[r2SCAN+rVV10] Fe_5 on graphene, putative global minimum, unreacted with the surface (remark: this method missed its lab check): energy per atom to break the cluster up completely into isolated adatoms on the surface = 1.77 eV, energy to remove one atom from the cluster as an isolated adatom = 2.69 eV, E/atom above the bulk metal = 2.46 eV, average energy per atom needed to remove all atoms of the cluster from the surface to vacuum as free atoms = 2.42 eV, dissociation energy into adsorbed 3-atom and 2-atom clusters = 3.55 eV
[r2SCAN+rVV10] Pt_6 on clean distorted-cubic TaN(100), putative global minimum, unreacted with the surface (remark: this method missed its lab check; the program warned about an electronic state; the slab's magnetism may be an artefact; a soft, vacancy-free slab, unlike the real crystal): energy per atom to break the cluster up completely into isolated adatoms on the surface = 0.83 eV, energy to remove one atom from the cluster as an isolated adatom = 1.55 eV
[r2SCAN+rVV10] Sn6 cluster on Ta(110), putative global minimum, unreacted with the surface (remark: this method missed its lab check): energy per atom to break the cluster up completely into isolated adatoms on the surface = 0.33 eV, energy to remove one atom from the cluster as an isolated adatom = 0.46 eV, average energy per atom needed to remove all atoms of the cluster from the surface to vacuum as free atoms = 4.66 eV, dissociation energy into adsorbed 4-atom and 2-atom clusters = 0.32 eV, dissociation energy into adsorbed 3-atom and 3-atom clusters = 0.54 eV
[r2SCAN+rVV10] 2-atom Re cluster on H-passivated Si(111) with one H per surface Si atom, lowest-energy configuration found, surface reaction allowed (remark: this method missed its lab check; it reacts with the surface, and a lower structure may well be missing): energy per atom to break the cluster up completely into isolated adatoms on the surface = 0.24 eV, E/atom above the bulk metal = 3.29 eV, average energy per atom needed to remove all atoms of the cluster from the surface to vacuum as free atoms = 4.67 eV
[DFT-PBEsol] a 2-atom Ti cluster on Ru(0001), with a quarter layer of O in hcp hollows (2×2), lowest form found, including any reaction with the surface (remark: the same calculation in r2SCAN+rVV10 missed its lab check; it reacts with the surface, and a lower structure may well be missing): energy per atom to break the cluster up completely into isolated adatoms on the surface = 0.96 eV, E/atom above the bulk metal = -2.19 eV, average energy per atom needed to remove all atoms of the cluster from the surface to vacuum as free atoms = 8.01 eV
[RPBE] a 2-atom Cu cluster on Mo(110), lowest form found, unreacted with the surface (remark: the same calculation in r2SCAN+rVV10 missed its lab check): energy per atom to break the cluster up completely into isolated adatoms on the surface = 0.08 eV, energy to remove one atom from the cluster as an isolated adatom = 0.16 eV, E/atom above the bulk metal = 0.01 eV, average energy per atom needed to remove all atoms of the cluster from the surface to vacuum as free atoms = 3.03 eV
[HSE06+D3(BJ)//r2SCAN+rVV10] Ta_4 on the (101) face of α-cristobalite SiO2, single silanol number 4.9 OH/nm², putative global minimum, unreacted with the surface (remark: the same calculation in r2SCAN+rVV10 missed its lab check; rests on an intact structure that is metastable against reacting with the surface): energy per atom to break the cluster up completely into isolated adatoms on the surface = 3.23 eV, average energy per atom needed to remove all atoms of the cluster from the surface to vacuum as free atoms = 4.38 eV, dissociation energy into adsorbed 2-atom and 2-atom clusters = 5.73 eV
[HSE06+D3(BJ)//r2SCAN+rVV10] Ir2 cluster on freestanding monolayer MoS2 with one in 16 top S atoms missing, putative global minimum, unreacted with the surface (remark: the same calculation in r2SCAN+rVV10 missed its lab check; each separated part has a vacancy of its own): energy per atom to break the cluster up completely into isolated adatoms on the surface = -0.62 eV, energy to remove one atom from the cluster as an isolated adatom = -1.23 eV
[RPBE] a 2-atom Rh cluster on TiN(111), with a full layer of NH in the places of the next N, lowest form found, unreacted with the surface (remark: the same calculation in r2SCAN+rVV10 missed its lab check; rests on an intact structure that is metastable against reacting with the surface; an idealized termination; the flat form isn't level): energy per atom to break the cluster up completely into isolated adatoms on the surface = 0.19 eV, energy to remove one atom from the cluster as an isolated adatom = 0.39 eV, E/atom above the bulk metal = 3.12 eV, average energy per atom needed to remove all atoms of the cluster from the surface to vacuum as free atoms = 1.86 eV
[rev-vdW-DF2] 4-atom Cu cluster on β-Si3N4(0001) with 6.0 Si-H and 6.0 NH per nm², putative global minimum, unreacted with the surface (remark: the same calculation in r2SCAN+rVV10 missed its lab check; rests on an intact structure that is metastable against reacting with the surface; the flat form isn't level): energy per atom to break the cluster up completely into isolated adatoms on the surface = 1.30 eV, energy to remove one atom from the cluster as an isolated adatom = 1.87 eV, E/atom above the bulk metal = 1.70 eV, average energy per atom needed to remove all atoms of the cluster from the surface to vacuum as free atoms = 1.90 eV, dissociation energy into adsorbed 2-atom and 2-atom clusters = 0.63 eV
[r2SCAN+rVV10] a 5-atom Cu cluster on monolayer h-BN, lowest form found, unreacted with the surface (remark: this method missed its lab check): energy per atom to break the cluster up completely into isolated adatoms on the surface = 1.55 eV, energy to remove one atom from the cluster as an isolated adatom = 1.98 eV, E/atom above the bulk metal = 2.01 eV, average energy per atom needed to remove all atoms of the cluster from the surface to vacuum as free atoms = 2.13 eV, dissociation energy into adsorbed 3-atom and 2-atom clusters = 2.09 eV
[RPBE] 2-atom Sn cluster on bare NiSi(010), in the setting Pnma, whose b is the shortest axis, lowest-energy configuration found, surface reaction allowed (remark: the same calculation in r2SCAN+rVV10 missed its lab check; may include a change of the surface itself; it reacts with the surface, and a lower structure may well be missing; the thin slab distorts; the surface is metastable, as it has a lower form): energy per atom to break the cluster up completely into isolated adatoms on the surface = -0.09 eV, average energy per atom needed to remove all atoms of the cluster from the surface to vacuum as free atoms = 3.52 eV